First-principles data

At the HSE06 level, LuRhO3 perovskite shows a computed least direct gap of 2.79 eV. Experimentally, it has a band gap of 2.2 eV (perovskite, approximate).
At the HSE06 level, Lu(SH)S (Cmc2_1, #36) shows a computed least direct gap of 3.52 eV and a computed band gap with spin-orbit coupling of 2.94 eV.